DFT results

| formula | symmetry | functional | result |
|---|---|---|---|
| RbLiTeS3 | Cmcm | r²SCAN+rVV10 shifted to the HSE06 gap | calculated E_onset − E_g 0.27 eV; direct absorption edge (α = 10 μm⁻¹) 0.68 eV; α at 589 nm (direct transitions only) 7.0 per μm; ideal solar cell efficiency for a 0.5 μm thick absorber with direct absorption only 5.0 % |
| K2CdZn2O4 | C2/m, No. 12 | r2SCAN | average Bader charge of K 0.84 e; average Bader charge of Cd 1.16 e; average Bader charge of Zn 1.18 e; average Bader charge of O -1.30 e |
| Sr2Pt3ZnGe4 | P-4m2, No. 115 | r2SCAN | ħω_p (intraband, unscreened) 4.93 eV; lowest principal unscreened plasma frequency 3.69 eV; lowest bulk plasmon energy 13.76 eV; quasi-static Q_LSPR (−ε_1/ε_2) at 633 nm 0.44; solar-weighted absorptance of an optically thick sample 38 %; luminous transmittance T_lum for a 10 nm thin film 36 % |
| Y2AlSn2 | Immm, No. 71 | r2SCAN | ε_2 at 3 eV excluding the intraband (Drude) term 14; ε_2 at 5 eV excluding the intraband (Drude) term 9.3 |
| Nb2WMn | Fm-3m, No. 225 | r2SCAN | n(Nb 4d) per atom summed over filled states 4.3; E_F-referenced center of mass of the occupied Nb 4d partial DOS -2.34 eV; n(W 5d) per atom summed over filled states 5.1; E_F-referenced center of mass of the occupied W 5d partial DOS -2.23 eV; n(Mn 3d) per atom summed over filled states 5.7; E_F-referenced center of mass of the occupied Mn 3d partial DOS -2.23 eV |
| Zn3Al4 | C2/m | r2SCAN | zinc 3d density of states at the Fermi energy per eV per zinc atom 0.013; aluminum 3p density of states at the Fermi energy per eV per aluminum atom 0.31 |
| Na4Pa3NbN8 | R-3m | r²SCAN shifted to the HSE06 gap with spin–orbit coupling | calculated E_onset − E_g 0.49 eV; direct absorption edge (α = 10 μm⁻¹) 2.93 eV; α at 589 nm (direct transitions only) 0.00 per μm; ideal solar cell efficiency for a 0.5 μm thick absorber with direct absorption only 8.8 % |
| Ba4SrMn2O9 | P321, No. 150 | r²SCAN+U | elastic stiffness C11 152 GPa; elastic stiffness C12 64.7 GPa; elastic stiffness C13 47.3 GPa; elastic stiffness C33 227 GPa; elastic stiffness C44 39.4 GPa; elastic stiffness C14 0.1 GPa |
| Ti10NiSnSb4 | I422, No. 97 | r2SCAN | N(E_F) with SOC 0.72 per eV per atom |
| ZnScInO4 | Imma, No. 74 | r2SCAN | bulk modulus K 160 GPa |
| BiZnO2F | P2_1/m, No. 11 | r²SCAN+rVV10 | mean Bi Bader volume 20.8 Å3; mean Zn Bader volume 9.9 Å3; mean O Bader volume 13.0 Å3; mean F Bader volume 14.9 Å3 |
| YSnO2N | P6_3cm, No. 185 | r2SCAN | energy separation between the two highest valence bands 0.00 eV |
| TlTaSe3 | Pnma, No. 62 | r²SCAN+rVV10 | shortest Ta–Se bond length 2.37 Å; shortest Tl–Se bond length 3.20 Å |
| Li3SnSiO4(BO3) | P2_1/m, No. 11 | r2SCAN | hole effective mass at 7° from the normal to the ab plane 4.4 mₑ; m_h at 7° to [100] 12 mₑ; b-axis hole effective mass 36 mₑ |
| Ca2AgAuSb2 | Pm | r²SCAN+rVV10 | mean Ca Bader volume 13.9 Å3; mean Ag Bader volume 24.1 Å3; mean Au Bader volume 28.1 Å3; mean Sb Bader volume 36.6 Å3 |
| C12H8B2I2 | C2/m | r²SCAN with spin–orbit coupling | r2SCAN+SOC band gap 1.67 eV |
| Ti2Ta | P-1, No. 2 | r2SCAN | calculated VBM–CBM gap 0.00 eV |
| TlBiBr4 | C2/c | r²SCAN+rVV10 shifted to the HSE06 gap | direct absorption edge (α = 1 μm⁻¹) 3.74 eV; calculated E_onset − E_g 0.33 eV; direct absorption edge (α = 10 μm⁻¹) 3.94 eV; α at 589 nm (direct transitions only) 0.00 per μm; ideal solar cell efficiency for a 0.5 μm thick absorber with direct absorption only 0.5 % |
| K3CaHAs2O8 | C2/m, No. 12 | r²SCAN with spin–orbit coupling | spin splitting of the valence band 0.00 meV; linear-in-k valence-band spin-splitting parameter 0.00 eV Å; conduction-band spin splitting 0.00 meV; conduction band spin splitting parameter α_c 0.00 eV Å |
| LaNiAu2 | Cmcm, No. 63 | r2SCAN | ε_2 at 3 eV excluding the intraband (Drude) term 12; ε_2 at 5 eV excluding the intraband (Drude) term 7.2 |
| Ta8Nb2Al | P-1 | r2SCAN | ε_2 at 0.5 eV excluding the intraband (Drude) term 159; ε_2 at 0.75 eV excluding the intraband (Drude) term 72; ε_2 at 1 eV excluding the intraband (Drude) term 44; ε_2 at 1.25 eV excluding the intraband (Drude) term 32; ε_2 at 1.5 eV excluding the intraband (Drude) term 24; ε_2 at 2 eV excluding the intraband (Drude) term 17 |
| TiCoRuZn | P4mm, No. 99 | r2SCAN | g(E_F) 0.53 per eV per atom |
| CsRbSiSe2S | C2/m, No. 12 | r²SCAN+rVV10 | m*_DOS (electrons) 1.5 mₑ; conduction-band effective DOS at 300 K 4.5e+19 cm⁻³; energy separation between the two lowest conduction bands 0.55 eV; effective mass of a hole (m*_h) 3.6 mₑ; valence band DOS mass 5.1 mₑ; effective valence band density of states (300 K) 2.9e+20 cm⁻³ |
| LaMnInSe3 | Pnma, No. 62 | r²SCAN+rVV10 | magnetic moment 0.00 μ_B/atom |